First-principles data

Crystal  Symmetry  Functional  Result
FrRb₂Ag₃Sb₂  R-3m  B1WC  calculated band gap 1.8 eV
BaTiN₂  I-42d  DFT (PBEsol)  electron effective mass 1.43 m_e